DFT results

Calculations on ferroelectric TaLiO$_3$ with DFT (r2SCAN) yield an ε$_∞$ of 4.63, a lowest Γ-point optical vibrational wavenumber of 145 1/cm, a top of the phonon spectrum at Γ with the LO–TO correction applied of 917 1/cm and a mean polar phonon frequency of 184 1/cm. Measurements on it find an electronic permittivity of 4.73 (single crystal, at 500 nm, in the basal plane, square of index near 500 nm, not long-wavelength limit).